{"formula": "tetragonal Pd4Te", "sg": "P-42_1c", "xc": "DFT-r2SCAN", "elastic constant C11 [GPa]": 176, "elastic constant C12 [GPa]": 117, "elastic constant C13 [GPa]": 131, "elastic constant C33 [GPa]": 149, "elastic constant C44 [GPa]": 33.3, "elastic constant C66 [GPa]": 43.4}
{"formula": "monoclinic KNa3Al4Ge4O16", "sg": "P2_1", "xc": "DFT-r2SCAN", "hole effective mass along [010] [m0]": 11, "m*_h,∥c [m0]": 14, "hole effective mass perpendicular to the bc plane [m0]": 25}
{"formula": "monoclinic TlYCl4", "sg": "C2/c", "xc": "r2SCAN+rVV10", "distance to the convex hull [meV per atom]": 50, "atomization energy per atom [eV atom⁻¹]": 4.19, "calculated density [g/cc]": 3.97, "energy of formation including the spin-orbit interaction [eV atom⁻¹]": -2.165}
{"formula": "MoTeSe", "sg": "P-3m1", "xc": "r2SCAN+rVV10", "V_zz at the Mo nucleus [×10²¹ V/m²]": -6.57, "asymmetry parameter of the electric field gradient at Mo": 0.00, "magnitude of the Mo quadrupole coupling constant [MHz]": 3.50, "highest-frequency Mo NQR line [MHz]": 1.05, "V_zz at the Te nucleus [×10²¹ V/m²]": -20.6, "asymmetry parameter of the electric field gradient at Te": 0.00}